Computed values

[r²SCAN+rVV10] β-Si3N4(0001) surface with 6.0 NH2 groups and 6.0 NH groups per nm², etch step (*N)SiF3 + HCl(g) + NH3(g) → *NH + NH3(g) + SiClF3(g) (HCl breaking the last Si-N back bond, with NH3 as the proton's relay; once the site has reacted with 2 HF), 1.50 nm² cell: length of the new N-H bond in the product = 1.01 Å